First-principles data

Task: estimate the LDA result for Hf$_{2}$ZrTiPt$_{4}$S$_{16}$ (No. 12) (remark: doubtful: it includes the strain energy of another functional's geometry).
Answer: E$_{mix}$ (ref. HfZrPt$_{2}$S$_{8}$ and HfTiPt$_{2}$S$_{8}$, both P2/m) -0.778 meV atom⁻¹